Simulation summary

Calculations on Sn on P's site in zinc-blende GaP (F-43m) (charge 0, spin 1/2, about C1 symmetry, nucleus: Sn with 4 Ga at 2.52 to 2.66 Å, part of the defect and with the most spin) with DD-PBE0 on HSE06 geometries yield a spin-up minus spin-down electron count in the atom's Voronoi cell of 0.254 electrons.
Calculations on Al on La's site next to Al on La's site in hexagonal La2O3 (P-3m1) (charge +1, spin 1/2, about C1 symmetry, nucleus: La with 7 O at 2.35 to 2.88 Å, 2.75 Å from the atom with the most spin, mean of 2 alike) with PBEsol on HSE06 geometries yield a spin-up minus spin-down electron count in the atom's Voronoi cell of -0.005 electrons.
Calculations on the $\mathrm{Sc_{Hf}}$-$\mathrm{Si_{Hf}}$ associate in ferroelectric orthorhombic HfO$_2$ (charge -2, spin 1/2, about C1 symmetry, nucleus: O with 1 Si at 1.69 Å, 1 Sc at 2.13 Å and 1 Hf at 2.17 Å, 1.69 Å from the atom with the most spin) with r²SCAN on HSE06 geometries (remark: the electron may be partly the host's own) yield a spin-up minus spin-down electron count in the atom's Voronoi cell of 0.050 electrons.
With DD-PBE0 on HSE06 geometries, we obtain for the $\mathrm{Al_{Si}}$-$\mathrm{Ti_{Si}}$ associate in β-Si$_3$N$_4$ (#176) (charge 0, spin 1/2, about C1 symmetry, nucleus: Si with 4 N at 1.72 to 1.77 Å, 1.77 Å from the atom with the most spin, the lower in isotropic coupling's size of 2 such) a spin-up minus spin-down electron count in the atom's Voronoi cell of 0.001 electrons.
Calculations on the point defect $\mathrm{Tc_{Zr}}$ in monoclinic ZrO$_2$ (charge +1, spin 1, about C1 symmetry, nucleus: Tc with 7 O at 1.92 to 2.17 Å, part of the defect and with the most spin) with DD-PBE0 on HSE06 geometries yield a spin-up minus spin-down electron count in the atom's Voronoi cell of 1.587 electrons.
With HSE06, we obtain for the $\mathrm{Ta_{Hf}}$-$\mathrm{Y_{Zr}}$ associate in ordered Hf$_{0.5}$Zr$_{0.5}$O$_2$ (#7) (polar orthorhombic phase, Hf and Zr in alternate (001) planes, charge +1, spin 1/2, about C1 symmetry, nucleus: Hf with 7 O at 2.09 to 2.26 Å, 2.11 Å from the atom with the most spin) (remark: a lower, rearranged state exists) a spin-up minus spin-down electron count in the atom's Voronoi cell of -0.011 electrons, an integrated s spin density inside the atomic PAW sphere of -0.001 electrons, a N$_p$↑ − N$_p$↓ in the atom's PAW sphere of -0.001 electrons and an integrated d spin density inside the atomic PAW sphere of -0.011 electrons.
With PBEsol on HSE06 geometries, we obtain for the point defect $\mathrm{Cd_{Si}}$ in zinc-blende Si$_{0.5}$Ge$_{0.5}$ (#216) (an ordered alloy, charge 0, spin 1, about C3v symmetry, nucleus: Si with 4 Ge at 2.38 to 2.41 Å, 2.38 Å from the atom with the most spin, mean of 6 alike) (remark: the ground state is unsure; probably depends on the cell's size) a spin-up minus spin-down electron count in the atom's Voronoi cell of 0.032 electrons.
With DD-PBE0 on HSE06 geometries, we obtain for the point defect $\mathrm{Mn_{Hf}}$ in hafnon (HfSiO$_4$) (charge -2, spin 5/2, about D2d symmetry, nucleus: Mn with 8 O at 2.17 to 2.42 Å, part of the defect and with the most spin) a spin-up minus spin-down electron count in the atom's Voronoi cell of 4.697 electrons.
Calculations on the $\mathrm{As_{Ge}}$-$\mathrm{Si_{Ge}}$ associate in rutile GeO$_2$ (#136) (charge 0, spin 1/2, about C2v symmetry, nucleus: Si with 6 O at 1.78 to 1.86 Å, part of the defect, 2.86 Å from the atom with the most spin) with r²SCAN on HSE06 geometries (remark: this charge is never the stable one) yield a spin-up minus spin-down electron count in the atom's Voronoi cell of 0.005 electrons.
With HSE06, we obtain for Au on Si's site next to interstitial Fe in diamond cubic Si (Fd-3m) (charge -1, spin 2, about Cs symmetry, nucleus: Si with 4 Si at 2.33 to 2.36 Å, 4.74 Å from the atom with the most spin, mean of 2 alike) (remark: the ground state is unsure) a spin-up minus spin-down electron count in the atom's Voronoi cell of 0.041 electrons, an integrated s spin density inside the atomic PAW sphere of 0.005 electrons, a N$_p$↑ − N$_p$↓ in the atom's PAW sphere of 0.017 electrons and an integrated d spin density inside the atomic PAW sphere of 0.001 electrons.
Calculations on the $\mathrm{Si_{As}}$-$\mathrm{V_{As}}$ associate in GaAs (charge +1, spin 1/2, about Cs symmetry, nucleus: Ga with 4 As at 2.45 to 2.47 Å, 4.02 Å from the atom with the most spin, mean of 2 alike) with PBEsol on HSE06 geometries (remark: this charge is never the stable one) yield a spin-up minus spin-down electron count in the atom's Voronoi cell of 0.015 electrons.
Calculations on F on O's site next to Hf on Al's site in θ-Al2O3 (C2/m) (charge -1, spin 1/2, on the O site with 3 Al at a mean 1.83 Å and the Al site with 6 O at a mean 1.93 Å, about C1 symmetry, nucleus: F with 2 Al at 1.88 to 1.93 Å and 1 Hf at 2.20 Å, part of the defect, 2.2 Å from the atom with the most spin) with r²SCAN on HSE06 geometries yield a spin-up minus spin-down electron count in the atom's Voronoi cell of 0.053 electrons.
Calculations on the point defect $\mathrm{Zr_{C}}$ in cubic diamond (C) (charge -1, spin 1/2, about D2d symmetry, nucleus: C with 4 C at 1.53 to 1.55 Å, 4.38 Å from the atom with the most spin, mean of 8 alike) with r²SCAN on HSE06 geometries yield a spin-up minus spin-down electron count in the atom's Voronoi cell of 0.002 electrons.
With PBEsol on HSE06 geometries, we obtain for the point defect $\mathrm{Ag_{Ti}}$ in rutile (TiO$_2$) (charge -2, spin 1/2, about C2h symmetry, nucleus: Ti with 6 O at 1.81 to 2.03 Å, 2.95 Å from the atom with the most spin, mean of 2 alike) a spin-up minus spin-down electron count in the atom's Voronoi cell of -0.005 electrons.
With r²SCAN on HSE06 geometries, we obtain for beryllium substituting for silicon complexed with vanadium substituting for silicon in 4H-SiC (4H polytype, charge -2, spin 1/2, on the hexagonal site of Si and the quasi-cubic site of Si, about Cs symmetry, nucleus: V with 4 C at 1.85 to 2.09 Å, part of the defect and with the most spin) a spin-up minus spin-down electron count in the atom's Voronoi cell of 1.006 electrons.
Calculations on the $\mathrm{Ga_{Sn}}$-$\mathrm{Ga_{Sn}}$ associate in rutile SnO$_2$ (charge -1, spin 1/2, about Cs symmetry, nucleus: Sn with 6 O at 2.04 to 2.18 Å, 2.18 Å from the atom with the most spin) with DD-PBE0 on HSE06 geometries yield a spin-up minus spin-down electron count in the atom's Voronoi cell of -0.006 electrons.
Calculations on the point defect $\mathrm{Cr_{i}}$ in Ge (at the measured lattice, charge +1, spin 5/2, about Td symmetry, nucleus: Ge with 4 Ge at 2.43 to 2.51 Å and 1 Cr at 2.58 Å, 2.58 Å from the atom with the most spin, mean of 4 alike) with DD-PBE0 on HSE06 geometries yield a spin-up minus spin-down electron count in the atom's Voronoi cell of 0.067 electrons.
Calculations on the point defect $\mathrm{Mn_{Si}}$ in sinoite (Si$_2$N$_2$O) (charge -2, spin 5/2, about C1 symmetry, nucleus: Si with 1 O at 1.64 Å and 3 N at 1.64 to 1.75 Å, 3.21 Å from the atom with the most spin) with HSE06 yield a spin-up minus spin-down electron count in the atom's Voronoi cell of 0.012 electrons, an integrated s spin density inside the atomic PAW sphere of 0.002 electrons, a N$_p$↑ − N$_p$↓ in the atom's PAW sphere of 0.004 electrons and an integrated d spin density inside the atomic PAW sphere of 0.004 electrons.
Calculations on the $\mathrm{Mg_{B}}$-$\mathrm{Mg_{B}}$ associate in h-BN (at the measured lattice, charge -1, spin 1/2, about C1 symmetry, nucleus: Mg with 4 N at 1.92 to 2.27 Å, part of the defect, 1.92 Å from the atom with the most spin) with PBEsol on HSE06 geometries (remark: this charge is never the stable one) yield a spin-up minus spin-down electron count in the atom's Voronoi cell of 0.015 electrons.
Calculations on the $\mathrm{Al_{Si}}$-$\mathrm{Sn_{Si}}$ associate in quartz (SiO$_2$) (#154) (charge 0, spin 1/2, about C1 symmetry, nucleus: Sn with 4 O at 1.89 to 1.98 Å, part of the defect, 1.98 Å from the atom with the most spin) with r²SCAN on HSE06 geometries (remark: HSE06, which gave the structure, may spread the hole too far) yield a spin-up minus spin-down electron count in the atom's Voronoi cell of -0.007 electrons.